Computed values

a-InGaZnO4 (cooling rate 270 K/ps), nearest metal to an H on metal at an O vacancy holding two H (charge +2)
functional: LAK on r²SCAN geometries
remark: such values missed their lab check; a learned potential made the glass; some sites include a lasting rearrangement of the glass
arithmetic mean of the unsigned ⁷¹Ga quadrupole couplings C_Q (eQV_zz/h) at 5 such gallium sites: 17.9 MHz
lowest absolute value of e²qQ/h (C_Q) for ⁷¹Ga among 5 such sites occupied by gallium: 10.0 MHz
max abs(C_Q) of ⁷¹Ga for 5 sites with Ga as that atom: 27.5 MHz
1σ width of the distribution of ⁷¹Ga quadrupolar coupling magnitudes C_Q over 5 sites where that atom is gallium: 6.5 MHz